monoclinic (P21/c) Hf0.5Zr0.5O2 with Al on 12.5% of the cation sites and compensating vacancies on 3.12% of the O sites, clamped to the polar phase's (111) plane at -2% biaxial strain, in its own lowest orientation, one quasi-random Hf14Zr14Al4O62 cell / r2SCAN+rVV10 (remark: the monoclinic phase is strongly distorted) / effective coordination number of aluminum: 4.7 / mean bond length at Al sites: 1.843 Å / effective coordination number of hafnium: 6.4 / mean bond length at Hf sites: 2.109 Å / effective coordination number of zirconium: 6.1 / mean bond length at Zr sites: 2.112 Å
wurtzite Al0.75Sc0.25N with B on 8.33% of the cation sites, (0001) film at +1% biaxial strain, one quasi-random Al32Sc12B4N48 cell / r2SCAN+rVV10 / effective coordination number of aluminum: 3.9 / mean bond length at Al sites: 1.904 Å / effective coordination number of boron: 2.9 / mean bond length at B sites: 1.509 Å / effective coordination number of scandium: 4.0 / mean bond length at Sc sites: 2.083 Å
rock salt AlN with Sc on 27.1% of the cation sites, stress-free, one quasi-random Al35Sc13N48 cell / r2SCAN+rVV10 / effective coordination number of aluminum: 5.9 / mean bond length at Al sites: 2.059 Å / effective coordination number of scandium: 5.9 / mean bond length at Sc sites: 2.153 Å / effective coordination number of nitrogen: 5.8 / mean bond length at N sites: 2.080 Å
wurtzite Al0.67Sc0.33N with Ga on 16.7% of the cation sites, (0001) film at +2% biaxial strain, one quasi-random Al24Sc16Ga8N48 cell / r2SCAN+rVV10 / effective coordination number of aluminum: 4.0 / mean bond length at Al sites: 1.918 Å / effective coordination number of scandium: 4.0 / mean bond length at Sc sites: 2.096 Å / effective coordination number of gallium: 4.0 / mean bond length at Ga sites: 1.978 Å
wurtzite AlN with an In cation site fraction of 16.7% and every dopant column along c fully occupied, no applied stress or strain, modeled with an Al40In8N48 cell / r2SCAN+rVV10 / effective coordination number of aluminum: 4.0 / mean bond length at Al sites: 1.897 Å / effective coordination number of indium: 4.0 / mean bond length at In sites: 2.129 Å / effective coordination number of nitrogen: 3.8 / mean bond length at N sites: 1.915 Å
layered hexagonal AlN doped with 33.3 cat% Gd, held flat, zero external stress, random alloy modelled by one Al32Gd16N48 SQS / r2SCAN+rVV10 / effective coordination number of aluminum: 3.9 / mean bond length at Al sites: 1.950 Å / effective coordination number of gadolinium: 4.6 / mean bond length at Gd sites: 2.283 Å / effective coordination number of nitrogen: 3.4 / mean bond length at N sites: 2.001 Å
oxygen-deficient antipolar Pbca HfO2 with cation fractions of 6.25% Al and 6.25% Y compensated by vacancies at 3.12% of the oxygen positions, zero external stress, random alloy modelled by one Hf28Al2Y2O62 SQS / r2SCAN+rVV10 / effective coordination number of aluminum: 5.4 / mean bond length at Al sites: 1.930 Å / effective coordination number of hafnium: 6.6 / mean bond length at Hf sites: 2.122 Å / effective coordination number of yttrium: 6.3 / mean bond length at Y sites: 2.264 Å
Al0.75Sc0.25N in the flat-layer P6_3/mmc-type hexagonal structure (planarity imposed), with Zn on 2.08% and Si on 2.08% of cation sites, zero external stress, random alloy modelled by one Al34Sc12SiZnN48 SQS / r2SCAN+rVV10 / effective coordination number of aluminum: 4.6 / mean bond length at Al sites: 1.968 Å / effective coordination number of scandium: 4.9 / mean bond length at Sc sites: 2.103 Å / effective coordination number of zinc: 4.3 / mean bond length at Zn sites: 2.052 Å
lutetium-doped wurtzite AlN (16.7% of cation sites), (0001) film, +1% epitaxial strain, one Al40Lu8N48 SQS supercell / r2SCAN+rVV10 / effective coordination number of aluminum: 4.0 / mean bond length at Al sites: 1.912 Å / effective coordination number of lutetium: 4.0 / mean bond length at Lu sites: 2.161 Å / effective coordination number of nitrogen: 3.8 / mean bond length at N sites: 1.931 Å
rock salt-type Al0.83Sc0.17N:In (12.5% of cations), zero external stress, random alloy modelled by one Al34Sc8In6N48 SQS / r2SCAN+rVV10 / effective coordination number of aluminum: 5.8 / mean bond length at Al sites: 2.061 Å / effective coordination number of scandium: 5.9 / mean bond length at Sc sites: 2.170 Å / effective coordination number of indium: 5.9 / mean bond length at In sites: 2.207 Å
wurtzite Al0.75Sc0.25N with substitutional Ca (4.17% of cations) and substitutional O (4.17% of anions), zero external stress, random alloy modelled by one Al34Sc12Ca2N46O2 SQS / r2SCAN+rVV10 / effective coordination number of aluminum: 4.0 / mean bond length at Al sites: 1.900 Å / effective coordination number of scandium: 4.0 / mean bond length at Sc sites: 2.080 Å / effective coordination number of calcium: 4.0 / mean bond length at Ca sites: 2.242 Å
layered hexagonal AlN doped with 8.33 cat% Lu, held flat, wz (0001) in-plane lattice, ε_∥ = +3%, 1 SQS, Al44Lu4N48 / r2SCAN+rVV10 / effective coordination number of aluminum: 4.1 / mean bond length at Al sites: 1.903 Å / effective coordination number of lutetium: 4.7 / mean bond length at Lu sites: 2.134 Å / effective coordination number of nitrogen: 4.0 / mean bond length at N sites: 1.913 Å
layered hexagonal Al0.83Sc0.17N doped with 16.7 cat% La, held flat, zero external stress, random alloy modelled by one Al32Sc8La8N48 SQS / r2SCAN+rVV10 / effective coordination number of aluminum: 4.0 / mean bond length at Al sites: 1.956 Å / effective coordination number of lanthanum: 4.6 / mean bond length at La sites: 2.365 Å / effective coordination number of scandium: 4.4 / mean bond length at Sc sites: 2.115 Å
ZB AlN containing 12.5% boron (cation basis), zero external stress, random alloy modelled by one Al42B6N48 SQS / r2SCAN+rVV10 / effective coordination number of aluminum: 4.0 / mean bond length at Al sites: 1.881 Å / effective coordination number of boron: 3.9 / mean bond length at B sites: 1.658 Å / effective coordination number of nitrogen: 3.8 / mean bond length at N sites: 1.834 Å
ZB Al0.67Sc0.33N containing 4.17% indium (cation basis), zero external stress, random alloy modelled by one Al30Sc16In2N48 SQS / r2SCAN+rVV10 / effective coordination number of aluminum: 4.0 / mean bond length at Al sites: 1.912 Å / effective coordination number of scandium: 4.0 / mean bond length at Sc sites: 2.075 Å / effective coordination number of indium: 4.0 / mean bond length at In sites: 2.131 Å
Al0.75Sc0.25N in the flat-layer P6_3/mmc-type hexagonal structure (planarity imposed), with Ca on 2.08% and Zr on 2.08% of cation sites, zero external stress, random alloy modelled by one Al34Sc12ZrCaN48 SQS / r2SCAN+rVV10 / effective coordination number of aluminum: 4.5 / mean bond length at Al sites: 1.972 Å / effective coordination number of scandium: 4.9 / mean bond length at Sc sites: 2.107 Å / effective coordination number of calcium: 4.9 / mean bond length at Ca sites: 2.221 Å
P21/c monoclinic phase of HfO2 with Al dopants at 6.25% of cation sites and charge-neutralizing O vacancies at 1.56% of sites, in-plane lattice fixed to the polar phase's (111) plane at +2% biaxial strain, most stable orientation of this phase, one Hf30Al2O63 special quasirandom structure / r2SCAN+rVV10 / effective coordination number of aluminum: 5.4 / mean bond length at Al sites: 1.946 Å / effective coordination number of hafnium: 6.6 / mean bond length at Hf sites: 2.117 Å / effective coordination number of oxygen: 3.3 / mean bond length at O sites: 2.104 Å
Al0.67Sc0.33N:P (wurtzite, 8.33% of anion sites substituted), zero external stress, random alloy modelled by one Al32Sc16P4N44 SQS / r2SCAN+rVV10 / effective coordination number of aluminum: 3.8 / mean bond length at Al sites: 1.913 Å / effective coordination number of scandium: 3.8 / mean bond length at Sc sites: 2.114 Å / effective coordination number of nitrogen: 3.8 / mean bond length at N sites: 1.948 Å
wurtzite-structure Al0.67Sc0.33N containing 4.17 at.% magnesium and 4.17 at.% hafnium relative to total cations, zero external stress, random alloy modelled by one Al28Sc16Hf2Mg2N48 SQS / r2SCAN+rVV10 / effective coordination number of aluminum: 4.0 / mean bond length at Al sites: 1.909 Å / effective coordination number of scandium: 4.0 / mean bond length at Sc sites: 2.078 Å / effective coordination number of hafnium: 4.0 / mean bond length at Hf sites: 2.054 Å
Ca/V co-doped zinc-blende AlN (33.3% Ca and 16.7% V, as fractions of cation sites), zero external stress, random alloy modelled by one Al24Ca16V8N48 SQS / r2SCAN+rVV10 / effective coordination number of aluminum: 3.8 / mean bond length at Al sites: 1.906 Å / effective coordination number of vanadium: 3.6 / mean bond length at V sites: 1.806 Å / effective coordination number of calcium: 3.9 / mean bond length at Ca sites: 2.297 Å
boron-doped wurtzite AlN (16.7% of cation sites), (0001) film, +1% epitaxial strain, one Al40B8N48 SQS supercell / r2SCAN+rVV10 / effective coordination number of aluminum: 4.0 / mean bond length at Al sites: 1.886 Å / effective coordination number of boron: 3.9 / mean bond length at B sites: 1.656 Å / effective coordination number of nitrogen: 3.7 / mean bond length at N sites: 1.823 Å
wurtzite-structure AlN containing 25 at.% zinc and 25 at.% titanium relative to total cations, zero external stress, random alloy modelled by one Al24Zn12Ti12N48 SQS / r2SCAN+rVV10 / effective coordination number of aluminum: 3.9 / mean bond length at Al sites: 1.892 Å / effective coordination number of zinc: 3.9 / mean bond length at Zn sites: 2.025 Å / effective coordination number of titanium: 3.9 / mean bond length at Ti sites: 1.916 Å
gadolinium-doped wurtzite AlN (4.17% of cation sites), zero external stress, random alloy modelled by one Al46Gd2N48 SQS / r2SCAN+rVV10 / effective coordination number of aluminum: 4.0 / mean bond length at Al sites: 1.895 Å / effective coordination number of gadolinium: 4.0 / mean bond length at Gd sites: 2.206 Å / effective coordination number of nitrogen: 3.9 / mean bond length at N sites: 1.898 Å
wurtzite Al0.75Sc0.25N with Y on 8.33% of the cation sites, (0001) film at +2% biaxial strain, one quasi-random Al32Sc12Y4N48 cell / r2SCAN+rVV10 / effective coordination number of aluminum: 3.9 / mean bond length at Al sites: 1.924 Å / effective coordination number of yttrium: 4.2 / mean bond length at Y sites: 2.229 Å / effective coordination number of scandium: 4.1 / mean bond length at Sc sites: 2.107 Å
zinc blende AlN with Zn on 12.5% of the cation sites and Ti on 12.5% of the cation sites, stress-free, one quasi-random Al36Zn6Ti6N48 cell / r2SCAN+rVV10 / effective coordination number of aluminum: 4.0 / mean bond length at Al sites: 1.892 Å / effective coordination number of titanium: 3.9 / mean bond length at Ti sites: 1.916 Å / effective coordination number of zinc: 3.9 / mean bond length at Zn sites: 2.022 Å
gallium-doped wurtzite Al0.67Sc0.33N (8.33% of cation sites), (0001) film, +3% epitaxial strain, one Al28Sc16Ga4N48 SQS supercell / r2SCAN+rVV10 / effective coordination number of aluminum: 4.0 / mean bond length at Al sites: 1.926 Å / effective coordination number of scandium: 4.2 / mean bond length at Sc sites: 2.110 Å / effective coordination number of gallium: 3.9 / mean bond length at Ga sites: 1.979 Å
zinc blende AlN with Dy on 4.17% of the cation sites, stress-free, one quasi-random Al46Dy2N48 cell / r2SCAN+rVV10 / effective coordination number of aluminum: 4.0 / mean bond length at Al sites: 1.896 Å / effective coordination number of dysprosium: 4.0 / mean bond length at Dy sites: 2.177 Å / effective coordination number of nitrogen: 3.9 / mean bond length at N sites: 1.899 Å
rock salt-type AlN:Dy (33.3% of cations), zero external stress, random alloy modelled by one Al32Dy16N48 SQS / r2SCAN+rVV10 / effective coordination number of aluminum: 4.7 / mean bond length at Al sites: 2.011 Å / effective coordination number of dysprosium: 5.4 / mean bond length at Dy sites: 2.335 Å / effective coordination number of nitrogen: 4.2 / mean bond length at N sites: 2.066 Å
yttrium-doped wurtzite Al0.67Sc0.33N (16.7% of cation sites), (0001) film, 0% epitaxial strain, one Al24Sc16Y8N48 SQS supercell / r2SCAN+rVV10 / effective coordination number of aluminum: 3.9 / mean bond length at Al sites: 1.920 Å / effective coordination number of scandium: 4.0 / mean bond length at Sc sites: 2.102 Å / effective coordination number of yttrium: 4.1 / mean bond length at Y sites: 2.234 Å
gallium-doped wurtzite Al0.75Sc0.25N (8.33% of cation sites), (0001) film, +3% epitaxial strain, one Al32Sc12Ga4N48 SQS supercell / r2SCAN+rVV10 / effective coordination number of aluminum: 4.0 / mean bond length at Al sites: 1.924 Å / effective coordination number of gallium: 4.0 / mean bond length at Ga sites: 1.976 Å / effective coordination number of scandium: 4.1 / mean bond length at Sc sites: 2.107 Å
wurtzite-structure AlN containing 16.7 at.% beryllium and 16.7 at.% germanium relative to total cations, zero external stress, random alloy modelled by one Al32Be8Ge8N48 SQS / r2SCAN+rVV10 / effective coordination number of aluminum: 4.0 / mean bond length at Al sites: 1.880 Å / effective coordination number of beryllium: 3.8 / mean bond length at Be sites: 1.802 Å / effective coordination number of germanium: 3.9 / mean bond length at Ge sites: 1.863 Å
wurtzite AlN with Zr on 6.25% of the cation sites and compensating vacancies on 2.08% of the cation sites, (0001) film at -3% biaxial strain, one quasi-random Al44Zr3N48 cell / r2SCAN+rVV10 / effective coordination number of aluminum: 4.0 / mean bond length at Al sites: 1.866 Å / effective coordination number of zirconium: 3.9 / mean bond length at Zr sites: 2.024 Å / effective coordination number of nitrogen: 3.9 / mean bond length at N sites: 1.872 Å